Calculations on monoclinic Ca2 Mn3 O8 (C2/m) with r²SCAN, by a search for non-collinear orders yield a total magnetic moment allowing for noncollinear order of 0.00 μB per formula unit.
Calculations on hexagonal Mn3Ge with r²SCAN, by a search for non-collinear orders yield a total magnetic moment allowing for noncollinear order of 0.00 μB per formula unit.
Calculations on monoclinic Cd1 Ir1 O6 Sr2 (P21/c) with r²SCAN, by a search for non-collinear orders yield a total magnetic moment allowing for noncollinear order of 0.00 μB per formula unit.
With r²SCAN, by a search for non-collinear orders, we obtain for hexagonal B1 Fe1 Ta1 (P-62m) a total magnetic moment allowing for noncollinear order of 0.00 μB per formula unit.